## InGaZnO₄ in the amorphous state, O atom (bonded to 1 In, 1 Ga and 1 Zn; 3.67 Å from the defect) at interstitial H (charge -1; as a hydroxyl; nearest metals Ga at 2.5 Å, Ga at 2.7 Å, In at 2.8 Å, Ga at 3.2 Å and Zn at 3.2 Å)
HSE06 on r2SCAN geometries results
remark: such values missed their lab check; a learned potential made the glass; it may ionize in a larger cell; metals trap two of the electrons, and in HSE06 such forms are almost never as stable as charge +1; includes a lasting rearrangement of the glass
quadrupole coupling C_Q of ¹⁷O: 5.69 MHz

## H_i near the a-Hf₀.₅Zr₀.₅O₂/a-SiO₂ interface, 0.1 Å into the amorphous Hf0.5Zr0.5O2 from interface 1, bonded to 1 O at charge +1, bonded to 1 Hf at charge -1
DFT-HSE06 results
remark: one site in one model; its depth differs with its charge
net spin moment (charge state +1): 0.00 μB
length of the H atom's shortest bond, to O (charge state +1): 0.968 Å
intrinsic atomic orbital (IAO) charge of the H atom (charge state +1): 0.42 e